Simulation summary

When the N_O-V_Al complex in α-alumina (#167) (charge -1, spin 1/2, about C1 symmetry, nucleus: Al with 5 O at 1.82 to 2.02 Å and 1 N at 2.00 Å, 2.0 Å from the atom with the most spin) is calculated with HSE (remark: the isotropic part lacks core polarization), the isotropic ²⁷Al hyperfine coupling a is -21.6 MHz and the axial ²⁷Al hyperfine coupling b (A∥ = a + 2b) is 1.44 MHz.